Calculated properties

At the PBEsol level, PbHgSTe [Cm] shows a mean distance from the Hg site to its first shell of neighbours of 2.890 Å.